α-cristobalite SiO₂(101) slab with 4.9 single Si–OH groups per square nanometer of surface, reaction Ta-O-H* + SiH(NMe2)3 → Ta-O-SiH(NMe2)2* + HNMe2 (next cycle's ligand exchange; following O-H* + TaCl5 → O-TaCl4* + HCl and then O-TaCl4* + H2O → O-TaCl3(OH)* + HCl and then O-TaCl3(OH)* + H2O → O-TaCl2(OH)2* + HCl and then O-TaCl2(OH)2* + H2O → O-TaCl(OH)3* + HCl and then O-TaCl(OH)3* + H2O → O-Ta(OH)4* + HCl; the grafted Ta is bonded to one O and one OH of the surface), 1.63 nm² supercell
functional: HSE06-D3(BJ)//r2SCAN+rVV10 with a ωB97M-V cluster correction
remark: not checked against measurements
binding energy of the reactant to the surface (negative if bound): -1.30 eV
reaction energy from separated reactants to separated products: -1.07 eV
energy change on going from infinitely separated reactants to surface-bound products, before any desorb: -1.50 eV
energy required to desorb the gaseous product: 0.43 eV

amorphous Si3N4 with 4.3 F and 4.3 NH per nm², etch step (*N)2SiF2 + H(g) → (*N)SiHF2 + *N• (H• breaking the Si-N back bond, from the Si side; once the site has reacted with 1 HF), at a site with one Si that starts bonded to F at 1.58, F at 1.58, N at 1.72 and N at 1.74 Å, whose 1.74 Å bond breaks, 1.16 nm² cell
functional: r2SCAN+rVV10
remark: not checked against measurements; one patch of a glass that a learned potential made; one site of one small amorphous model; the surface is metastable, as it has a lower form
adsorption energy ΔE_ads of the unreacted species (more negative = more strongly bound): -0.11 eV

hydrogen-passivated Si(100)-2×1 surface with one H bonded to each dimer Si atom, reaction Si-H* + Pt(acac)2 → Si-Pt(acac)* + Hacac (ligand exchange on a hydrogen-ended surface), 1.18 nm² supercell
functional: r2SCAN+rVV10
remark: not checked against measurements
binding energy of the reactant to the surface (negative if bound): -0.76 eV
reaction energy from separated reactants to separated products: -0.77 eV
energy change on going from infinitely separated reactants to surface-bound products, before any desorb: -0.91 eV
energy required to desorb the gaseous product: 0.14 eV

dimer-reconstructed Ge(100)-(2×1) surface with each dimer atom capped by one Br, etch step (*Ge)GeBr3 + F(g) → *Ge• + GeBr3F(g) (F• breaking the last Ge-Ge back bond; once the site has reacted with 2 Br2), 1.28 nm² surface cell
functional: RPBE//r2SCAN+rVV10
remark: not checked against measurements; includes the strain of a crowded layer
adsorption energy E_ads prior to reaction, with negative values for exothermic adsorption: -0.94 eV

hydroxylated α-Al₂O₃(0001) slab carrying 15.3 bridging OH groups per square nanometre, reaction O-H* + Al(acac)3 → O-Al(acac)2* + Hacac (first ligand exchange), 1.37 nm² supercell
functional: rev-vdW-DF2//r2SCAN+rVV10
remark: not checked against measurements; a bond of the adsorbed molecule has already changed; includes a rearrangement of the surface
binding energy of the reactant to the surface (negative if bound): -1.33 eV